First-principles data

With DFT-PBEsol, we obtain for a neutral O vacancy (V$_{O}$) in Ra$_2$FeTaO$_6$ (Fm-3m, no. 225) (supercell size: 40 atoms) (remark: not the ground state) a net magnetic moment of the simulation cell (spin only) of 18 Bohr magnetons and a maximum spin magnetic moment on a single atom of 3.803 Bohr magnetons.
With N12-SX, we obtain for the (11-20) surface of FrScSe2 (P63/mmc) (4.0 Å film) a computed smallest valence-to-conduction band gap at the same k-point of 3.396 eV.
Calculations on SnGe$_4$C (I-4m2, no. 119) with DFT-r2SCAN yield a computed VBM–CBM gap of 0.00 eV.
Calculations on S at the O position (S$_{O}$) (site 1 of 2) in Na$_5$InO$_4$ (Pmmn, no. 59) (sublattice concentration 1/16) with SevenNet-0 (machine-learned potential) yield a ΔE$_{sub}$ of 1.31 eV.
Calculations on a thin film exposing the (10-10) face of Li$_3$LaAs$_2$ (approximately 11 Å thick, with Cu on the outermost Li sites) with HSEsol yield a CBM depth below vacuum of 4.46 eV.
Calculations on MgRh$_2$BiO$_6$ (R3, no. 146) with PBEsol+DMFT yield a largest persistent d-electron local moment in the paramagnet of 0.082 Bohr magnetons and a largest unscreened (instantaneous) d-shell local moment of 1.166 Bohr magnetons.
Calculations on the (110) surface of SrCa2Au3 (P4/mmm) (7.7 Å film) with HISS yield a computed VBM–CBM gap of 0.00 eV.
With DFT-PBEsol, we obtain for Au$_8$Sn (I4/mmm, no. 139) a lowest q = 0 optical phonon frequency ν$_{opt}$ (minus sign if imaginary) of 45.41 1/cm.
Calculations on PbCdSnSe$_3$ (C2, no. 5) with DFT-HSE06 yield a median energy of optical transitions of 3.214 eV.
With DD-r²SCANH, we obtain for Fe at the Ca position (Fe$_{Ca}$) in davemaoite (calcium metasilicate) (Pm-3m, no. 221) (sublattice concentration 1/8) (remark: doubtful: the cell's symmetry or starting geometry may have kept it from a lower structure) a computed widest band gap in the vicinity of the Fermi level of 4.973 eV and a computed energy of the lowest unoccupied state relative to the highest occupied state of 4.973 eV.
With DFT-PBEsol, we obtain for a neutral B interstitial defect (B$_{i}$) in W$_3$MoN$_4$ (Pmn2$_1$, no. 31) (32-atom cell, μ$_i$ = μ$_i$(pure element)) a formation energy E$_f$ of 2.41 eV.
Calculations on Ta$_2$W$_4$PS$_9$Se$_2$ (P1, no. 1) (closely spaced impurity pair) with HSE06+D3(BJ) yield a N(E) within ~0.4 eV of E$_F$ of 0.208 states/eV per atom.
With EAM (force field), we obtain for CoPd$_2$Ni$_5$ (R3m, no. 160) a single-crystal elastic constant C44 of 52.39 GPa and a Poisson's ratio from the Hill-averaged bulk and shear moduli of 0.331.
With DFT-r2SCAN, we obtain for the (001) facet of C2 Mn1 Sc2 (C2/m, #12) (thickness t = 10.8 Å) a specific surface energy of 2.14 J m⁻².
With MS-PBEl, we obtain for a two-dimensional crystal of Mo$_5$Se$_9$Te (Cm, no. 8) (1 monolayer) (remark: doubtful) a CBM depth below vacuum of 3.89 eV.
With DFT (LDA), we obtain for the (001) surface of BaPdGa (P213) (10.2 Å film) a computed VBM–CBM gap of 0.00 eV.
With optB88-vdW, we obtain for a neutral H interstitial defect (H$_{i}$) in Hf$_3$Ti$_2$Se$_9$Te (P3m1, no. 156) (45-atom cell, μ$_i$ = μ$_i$(pure element)) (remark: doubtful: it includes the strain energy of another functional's geometry) a formation energy E$_f$ of 0.79 eV.
With DFT-r2SCAN, we obtain for Mo at the Hf position (Mo$_{Hf}$) in HfZr$_3$N$_2$ (Cmmm, no. 65) (sublattice concentration 1/4) a cell parameter a of 7.513 angstrom, a cell parameter along the b axis of 7.658 angstrom, a lattice constant c of 6.550 angstrom, an average distance from the impurity site to the 3 nearest atoms of 2.198 angstrom and a relative change in volume per atom of -1.529 %.
With BLYP, we obtain for Zr$_2$TaWSi$_2$ (Pmn2$_1$, no. 31) a computed VBM–CBM gap of 0.00 eV.
With HSEsol, we obtain for Re at the Mn position (Re$_{Mn}$) in In$_2$CuMnS$_4$ (I-42m, no. 121) (sublattice concentration 1/4) a net magnetic moment of the simulation cell (spin only) of 14.98 Bohr magnetons and a maximum spin magnetic moment on a single atom of 4.363 Bohr magnetons.
Calculations on Ru at the Y position (Ru$_{Y}$) in rock-salt yttrium nitride (with 25% ruthenium) with r²SCAN+rVV10 yield a net magnetic moment of the simulation cell (spin only) of 1 Bohr magnetons and a maximum spin magnetic moment on a single atom of 0.652 Bohr magnetons.
With DFT-PBEsol, we obtain for W at the Mo position (W$_{Mo}$) (next to 5 Ge and 4 Si) in TaMo$_3$Si$_2$Ge$_6$ (Pm, no. 6) (sublattice concentration 1/6) a N(E) within ~0.4 eV of E$_F$ of 0.222 states/eV per atom.
With vdW-DF-C09, we obtain for Cd substituting for Zn in Pd2NiZn (P4/mmm) (1 in 8) a N(E) within ~0.4 eV of E$_F$ of 1.099 states/eV per atom, a near-E$_F$ spin polarization of -28.78 %, a net magnetic moment of the simulation cell (spin only) of 2.931 Bohr magnetons and a maximum spin magnetic moment on a single atom of 0.336 Bohr magnetons.
With DFT-PBEsol, we obtain for Ba$_8$Ir$_4$AlGa$_3$ (R3m, no. 160) a formation enthalpy of -0.38 eV/atom.
Calculations on the (11-20) surface of MoRu4Co (P-6m2) (4.0 Å film) with DFT-r2SCAN yield a mean nearest-neighbour distance of 2.481 angstrom, a slab thickness between the outermost nuclei of 2.596 angstrom and a shortest nearest-neighbor distance of 2.315 angstrom.
Calculations on Al$_2$ZrO$_5$ (Cmcm, no. 63) with DFT-HSE06 yield a reciprocal of the direction-averaged inverse hole effective mass of 1.094 mₑ.
With r²SCAN+rVV10, we obtain for the (101) facet of Zr$_5$AgIn$_4$ (P4/mmm, no. 123) (film thickness 9.2 Å) a WF of 3.79 eV.
With DFT-HSE06, we obtain for the (10-10) facet of PdNi$_3$ (R-3m, no. 166) (film thickness 5.9 Å) a magnetic moment of 0.78 μB/atom.
With MACE-MPA-0 (machine-learned potential), we obtain for CsMnBiCl$_6$ (P312, no. 149) a bulk elastic modulus of 11 GPa.
Calculations on S substituting for O (next to 2 Fe) in Ba3ZrFe2O9 (P-3m1) (3.7% S) with GAM (remark: doubtful: the cells may differ in a second way, such as a distortion that only some of them made, so their differences needn't come from the stated change) yield a maximum spin magnetic moment on a single atom of 3.561 Bohr magnetons.
Calculations on a two-dimensional crystal of ZrTi$_2$Sn$_2$S$_{10}$ with r²SCAN+rVV10 yield a CBM depth below vacuum of 5.84 eV.
With rev-vdW-DF2, we obtain for Sc$_3$Ru$_3$Ge$_2$Si (P-62m, no. 189) a N(E) within ~0.4 eV of E$_F$ of 0.330 states/eV per atom.